With r2SCAN, we obtain for Ba₃Sr₄Au₄ (Immm) a C11 of 37.0 GPa, a C12 of 19.1 GPa, a C13 of 20.4 GPa, a C22 of 40.9 GPa, a C23 of 20.5 GPa and a C33 of 39.2 GPa.

With r2SCAN, we obtain for Zr2Se (Pnnm) a mean imaginary part of the interband dielectric function from 800 to 2500 nm of 35.

With r2SCAN, we obtain for Sc₂Nb₃Ge₄ (P2₁/c) an average QTAIM charge of Sc of 1.51 e, an average QTAIM charge of Nb of 0.77 e and an average QTAIM charge of Ge of -1.33 e.

Calculations on SrMg₁₁Zn (C2/m) with r2SCAN yield a spectral extent of optical hyperbolicity of 0.00 eV and a mean imaginary part of the interband dielectric function from 800 to 2500 nm of 64.

With r2SCAN, we obtain for Sc4BiP3 (P63/mmc) (remark: metallic, and in good metals electrons carry most of the heat) a ratio of bulk to shear moduli (K/G) of 1.76, a longitudinal sound velocity v_L of 5.75 km/s, a transverse elastic wave velocity v_t of 3.27 km/s, a mean sound velocity v_m of 3.63 km/s, a Debye temperature θ_D of 395 K and a κ_min of 0.91 W/m-K.

With r2SCAN, we obtain for Hf₂ZnAl₃ (P6₃/mmc) a reflectance at 450 nm of 53 %, a reflectance at 550 nm of 53 %, a reflectance at 633 nm of 55 % and a reflectance at 650 nm of 56 %.

Calculations on Zr₂N (P4₂/mnm) with r2SCAN yield a 4d-projected local density of states at the Fermi level per eV per zirconium atom of 0.55 and a 2p-projected local density of states at the Fermi level per eV per nitrogen atom of 0.082.

With r2SCAN, we obtain for Y2SnF8 (C2/m) an average electron effective mass of 1.20 m₀.